Task: estimate the r2SCAN+rVV10 result for HgSbAs in R3m.
Answer: volume 28.7 Å³/atom

Q: What does r2SCAN+rVV10 give for BaZrTeO6 in No. 163?
A: The elongation of the equilibrium shape is 1, the flatness of the equilibrium shape is 1.36, the share of the equilibrium shape on its main form of face is 70 %, the mean surface energy of the equilibrium shape is 0.94 J/m², the formation energy of a 5 nm particle is -2.458 eV per atom and the sphericity of the equilibrium shape is 0.916.

Q: What does r2SCAN+rVV10 give for quaternary Heusler MnCoNiSn?
A: The formation energy is -0.24 eV/atom.

Q: What does r2SCAN+D4 give for hexagonal GeSb4Te7 in P-3m1?
A: The mean surface energy of the equilibrium shape is 0.24 J/m², the share of the equilibrium shape on its main form of face is 53 %, the flatness of the equilibrium shape is 2.49, the elongation of the equilibrium shape is 1, the sphericity of the equilibrium shape is 0.80 and the formation energy of a 5 nm particle is -0.041 eV per atom.

Task: estimate the r2SCAN result for Lu2CoAl3 in No. 194.
Answer: mean energy of a set of vacancies 2.00 eV

Q: What does r2SCAN+rVV10 give for Cd4TeSe3 in P-43m?
A: The density is 5.66 g/cm³, the energy above competing phases is 11 meV/atom and the cohesive energy is 2.65 eV/atom.

Q: What does r2SCAN give for Zr4AgIn3 in No. 139?
A: The formation energy is -0.33 eV/atom.

Task: estimate the r2SCAN+D4 result for LiYI4 in P2/m.
Answer: shear modulus 7 GPa and Young's modulus 17 GPa

Task: estimate the r2SCAN result for Ba4ZrN4 in No. 2.
Answer: volume 22.6 Å³/atom

Task: estimate the r2SCAN+D4 result for Nd2BC in C2/m.
Answer: formation energy -0.41 eV/atom

Task: estimate the learned potential, on a structure that it relaxed and DFT didn't result for the (001) surface of Sr2Pt2Cu in No. 71.
Answer: adsorption energy of H by a learned potential, on a structure that it relaxed and DFT didn't -0.25 eV

Task: estimate the r2SCAN result for the neutral V_Ga defect in BaAuGa in No. 194 (Ga-rich).
Answer: formation energy 0.72 eV

Task: estimate the the study of adsorption in HSE06 (starting from r2SCAN's structures) result for the (20-1) surface of RbZr5S8 in No. 12.
Answer: adsorption energy of H by HSE06 0.22 eV

Task: estimate the r2SCAN result for KIrS2 in No. 166.
Answer: density 6.14 g/cm³, energy above competing phases -48 meV/atom and cohesive energy 4.35 eV/atom

Task: estimate the r2SCAN result for the (010) surface of Sc2Ti3Si4 in Pnma (slab: large).
Answer: adsorption energy of H by r2SCAN -0.78 eV

Task: estimate the r2SCAN result for the (100) surface of zircon-type SmVO4.
Answer: surface energy 0.62 J/m2